{"compound": "Ta5Sb", "space_group": "No. 189", "method": "HISS+SOC", "computed band gap [eV]": 0.00}
{"compound": "Co2PtPd", "space_group": "No. 123", "system": "+0.5% [001] uniaxial strain", "method": "SevenNet-l3i5 (machine-learned potential)", "volume [Å³ per atom]": 13.5}